NF3 [No. 217] by the Bethe-Salpeter equation for an X-ray absorption spectrum (on r2SCAN's bands) -> F K-edge XANES first-peak cross section (BSE) 4.80 Mb